| crystal | space group | case | method | remark | result |
|---|---|---|---|---|---|
| monoclinic hafnium(IV) oxide | P2_1/c, monoclinic | P_O defect, at the O site with 3 Hf neighbors (average distance 2.08 Å), spin moment 0 μB in the +3 charge state and 1 μB in the +2 charge state, with the +3 charge state in a metastable structure | HSE06 + one-dimensional multiphonon theory | it has rearranged away from the named sites; one charge is never the lowest (negative U); one vibration describes it poorly; the host also self-traps holes; the repulsion is overstated; such values missed their lab check badly, and real capture can be far faster | direct multiphonon capture cross-section at 300 K (hole capture at charge +2) 5.9e-24 cm²; direct multiphonon capture cross-section at 450 K (hole capture at charge +2) 8.1e-23 cm²; direct multiphonon capture coefficient at 300 K (hole capture at charge +2) 3.9e-17 cm³/s; activation energy of the capture cross-section near 300 K (hole capture at charge +2) 0.16 eV |
| CuAu-type In0.5Ga0.5As | - | Nb_Ga defect, spin magnetic moments of 1 and 2 μB in charge states +1 and 0, respectively | DD-r2SCAN + one-dimensional multiphonon theory with HSE06 coupling | other routes probably dominate; such values missed their lab check badly, and real capture can be far faster | direct multiphonon capture cross-section at 300 K (electron capture at charge +1) 5.4e-22 cm² |
| 4H-carborundum | P6_3mc, hexagonal | V_Si–F_C complex, at the hexagonal Si site and the quasi-cubic C site, total magnetic moment 1 μB (charge -2) and 0 μB (charge -3), metastable state of charge -3 | HSE06 + one-dimensional multiphonon theory | the carrier changes its orbital on the way; such values missed their lab check badly, and real capture can be far faster | direct multiphonon capture cross-section at 300 K (electron capture at charge -2) 9.6e-21 cm²; direct multiphonon capture cross-section at 150 K (electron capture at charge -2) 9.2e-22 cm²; direct multiphonon capture cross-section at 450 K (electron capture at charge -2) 2.6e-20 cm²; direct multiphonon capture coefficient at 300 K (electron capture at charge -2) 1.9e-13 cm³/s; activation energy of the capture cross-section near 300 K (electron capture at charge -2) 0.07 eV |
| baddeleyite (zirconium(IV) oxide) | - | S_O defect, oxygen site having 3 zirconium neighbours, mean distance 2.09 Å, excess of spin-up over spin-down worth 0 μB at charge 0 and 1 μB at charge -1 | HISS + one-dimensional multiphonon theory with HSE06 coupling | from an extrapolated curve; near or past the s-wave limit, so it only shows fast capture; such values missed their lab check badly, and real capture can be far faster | direct multiphonon capture cross-section at 300 K (electron capture at charge 0) 1.8e-14 cm² |
| gallium mononitride | - | Pt_i defect, spin magnetic moments of 1 and 0 μB in charge states +1 and 0, respectively | r2SCAN + one-dimensional multiphonon theory with HSE06 coupling | other routes probably dominate; depends on where the coupling is taken; such values missed their lab check badly, and real capture can be far faster | direct multiphonon capture cross-section at 300 K (electron capture at charge +1) 1.4e-22 cm² |
| elemental silicon | - | Re_Si defect, spin magnetic moments of 1 and 0 μB in charge states 0 and -1, respectively | r2SCAN + one-dimensional multiphonon theory with HSE06 coupling | from an extrapolated curve; other routes probably dominate; depends on where the coupling is taken; such values missed their lab check badly, and real capture can be far faster | direct multiphonon capture cross-section at 300 K (hole capture at charge -1) 7.3e-20 cm² |
| MgO | Fm-3m | P on O's site, net spin 0 μB at charge +3 and 1 μB at charge +2 | HISS + one-dimensional multiphonon theory with HSE06 coupling | it has rearranged away from the named sites; a lower electronic state was found; one charge is never the lowest (negative U); the carrier changes its orbital on the way; one vibration describes it poorly; from an extrapolated curve; other routes probably dominate; such values missed their lab check badly, and real capture can be far faster | direct multiphonon capture cross-section at 300 K (electron capture at charge +3) 6.1e-18 cm² |
| indium gallium zinc oxide | P2/m, monoclinic | Se_O defect, ordered-cation cell, O site, neighbours 2 Ga + 2 Zn, d_avg = 2.03 Å, M = 1 μB (q = +1), M = 0 μB (q = 0), metastable at q = 0 | DD-r2SCAN + one-dimensional multiphonon theory with HSE06 coupling | one charge is never the lowest (negative U); depends on where the coupling is taken; such values missed their lab check badly, and real capture can be far faster | direct multiphonon capture cross-section at 300 K (hole capture at charge 0) 1.5e-18 cm² |
| disilicon dinitride oxide | Cmc2_1, orthorhombic | V_N defect, spin magnetic moments of 1 and 0 μB in charge states 0 and -1, respectively | HISS + one-dimensional multiphonon theory with HSE06 coupling | the same atoms are lower as another defect; such values missed their lab check badly, and real capture can be far faster | direct multiphonon capture cross-section at 300 K (electron capture at charge 0) 1.8e-20 cm² |
| HfZrO4 | Pc | Pt on Hf's site, net spin 1 μB at charge -1 and 0 μB at charge -2, in a metastable form at charge -2 | HSE06 + one-dimensional multiphonon theory | one vibration describes it poorly; such values missed their lab check badly, and real capture can be far faster | direct multiphonon capture cross-section at 300 K (electron capture at charge -1) 3.4e-19 cm²; direct multiphonon capture cross-section at 150 K (electron capture at charge -1) 2.6e-20 cm²; direct multiphonon capture cross-section at 450 K (electron capture at charge -1) 1.9e-18 cm²; direct multiphonon capture coefficient at 300 K (electron capture at charge -1) 3e-12 cm³/s; activation energy of the capture cross-section near 300 K (electron capture at charge -1) 0.11 eV |
| beta-gallium sesquioxide | - | As_O defect, at the O site with 3 Ga neighbors (average distance 1.91 Å), spin moment 0 μB in the +1 charge state and 1 μB in the 0 charge state, with the +1 charge state in a metastable structure | r2SCAN + one-dimensional multiphonon theory with HSE06 coupling | a lower electronic state was found; one charge is never the lowest (negative U); one vibration describes it poorly; from an extrapolated curve; other routes probably dominate; such values missed their lab check badly, and real capture can be far faster | direct multiphonon capture cross-section at 300 K (electron capture at charge +1) 4.5e-19 cm² |
| aluminium nitride | - | C_i defect, total magnetization (μB): 2 for q = 0, 1 for q = -1, metastable minimum for q = 0 | HISS + one-dimensional multiphonon theory with HSE06 coupling | the spin is unsure; depends on where the coupling is taken; such values missed their lab check badly, and real capture can be far faster | direct multiphonon capture cross-section at 300 K (electron capture at charge 0) 3.1e-19 cm² |
| β-Si3N4 | P63/m | interstitial N, net spin 1 μB at charge -2 and 0 μB at charge -3, in a metastable form at charge -3 | HSE06 + one-dimensional multiphonon theory | one charge is never the lowest (negative U); the repulsion is overstated; depends on where the coupling is taken; such values missed their lab check badly, and real capture can be far faster | direct multiphonon capture cross-section at 300 K (electron capture at charge -2) 6.7e-21 cm²; direct multiphonon capture cross-section at 150 K (electron capture at charge -2) 2e-22 cm²; direct multiphonon capture cross-section at 450 K (electron capture at charge -2) 3.4e-20 cm²; direct multiphonon capture coefficient at 300 K (electron capture at charge -2) 9.2e-14 cm³/s; activation energy of the capture cross-section near 300 K (electron capture at charge -2) 0.11 eV |
| α-quartz silicon(IV) oxide | - | H_i–Hf_Si complex, total magnetization (μB): 1 for q = 0, 0 for q = -1, metastable minimum for q = 0 | HSE06 + one-dimensional multiphonon theory | one charge is never the lowest (negative U); one vibration describes it poorly; other routes probably dominate; depends on where the coupling is taken; such values missed their lab check badly, and real capture can be far faster | direct multiphonon capture cross-section at 300 K (hole capture at charge -1) 2e-18 cm²; direct multiphonon capture cross-section at 150 K (hole capture at charge -1) 2.4e-18 cm²; direct multiphonon capture cross-section at 450 K (hole capture at charge -1) 3e-18 cm²; direct multiphonon capture coefficient at 300 K (hole capture at charge -1) 1.1e-11 cm³/s; activation energy of the capture cross-section near 300 K (hole capture at charge -1) 0.01 eV |
| germanium | - | Ti_i defect, spin magnetic moments of 2 and 3 μB in charge states +2 and +1, respectively | DD-r2SCAN + one-dimensional multiphonon theory with HSE06 coupling | such values missed their lab check badly, and real capture can be far faster | direct multiphonon capture cross-section at 300 K (hole capture at charge +1) 7.5e-17 cm² |
| sapphire (aluminum(III) oxide) | - | Ga_Al defect, spin magnetic moments of 1 and 0 μB in charge states +1 and 0, respectively | HSE06 + one-dimensional multiphonon theory | from an extrapolated curve; such values missed their lab check badly, and real capture can be far faster | direct multiphonon capture cross-section at 300 K (hole capture at charge 0) 5.7e-18 cm²; direct multiphonon capture cross-section at 150 K (hole capture at charge 0) 6.2e-19 cm²; direct multiphonon capture cross-section at 450 K (hole capture at charge 0) 2.7e-17 cm²; direct multiphonon capture coefficient at 300 K (hole capture at charge 0) 4.5e-11 cm³/s; activation energy of the capture cross-section near 300 K (hole capture at charge 0) 0.10 eV |
| zinc monoxide | - | N_O defect, spin magnetic moments of 2 and 1 μB in charge states +1 and 0, respectively | HISS + one-dimensional multiphonon theory with HSE06 coupling | one charge is never the lowest (negative U); from an extrapolated curve; other routes probably dominate; depends on where the coupling is taken; such values missed their lab check badly, and real capture can be far faster | direct multiphonon capture cross-section at 300 K (electron capture at charge +1) 5.1e-19 cm² |